{"compound": "Ga6PAs5", "space_group": "P-4m2", "method": "r2SCAN", "formation energy [eV/atom]": -0.47}
{"compound": "MnPt2Ni2 intermetallic", "space_group": "C2/m, #12", "method": "r2SCAN", "remark": "not the ground state", "formation energy [eV/atom]": -0.29}
{"compound": "Sn6S5Se", "space_group": "P-3m1, #164", "method": "LDA", "formation energy [eV/atom]": -0.47}
{"compound": "HfRuSn intermetallic", "space_group": "F-43m, #216", "method": "SCAN", "formation energy [eV/atom]": -0.44}
{"compound": "CuAlSiSe4", "space_group": "I-4, #82", "method": "r2SCAN+D3(BJ)+SOC", "formation energy [eV/atom]": -0.63}
{"compound": "Cd7S4Se3", "space_group": "Imm2, #44", "method": "SOGGA", "formation energy [eV/atom]": -0.55}
{"compound": "MgZr3Cu2NiAl2", "space_group": "Amm2, #38", "method": "PET-OMat-S (machine-learned potential)", "formation energy [eV/atom]": -0.37}
{"compound": "sodium gold telluride Na3AuTe2", "space_group": "R-3c, #167", "method": "PET-OMat-S (machine-learned potential)", "formation energy [eV/atom]": -0.78}
{"compound": "Li3MgZn6Al2", "space_group": "R3m", "method": "r2SCAN", "formation energy [eV/atom]": -0.17}
{"compound": "LiVPtZn", "space_group": "F-43m", "method": "PBEsol", "formation energy [eV/atom]": -0.38}
{"compound": "Mn2Fe2PdCo intermetallic", "space_group": "P2/m, #10", "method": "MACE-MPA-0 (machine-learned potential)", "formation energy [eV/atom]": 0.11}
{"compound": "RhSn2", "space_group": "I4/mcm", "method": "optB88-vdW", "remark": "doubtful: it includes the strain energy of another functional's geometry", "formation energy [eV/atom]": -0.35}
{"compound": "Hf2Sn2SeS", "space_group": "P4mm", "method": "LDA", "formation energy [eV/atom]": -0.84}
{"compound": "In2Pd3Zn intermetallic", "space_group": "P4/mmm, #123", "method": "optB88-vdW", "formation energy [eV/atom]": -0.46}
{"compound": "HfSe2I2", "space_group": "C2/m, #12", "method": "LDA", "remark": "doubtful: it includes the strain energy of another functional's geometry", "formation energy [eV/atom]": -1.05}
{"compound": "W2Nb5 intermetallic", "space_group": "R-3m, #166", "method": "RPA@r2SCAN", "formation energy [eV/atom]": -0.02}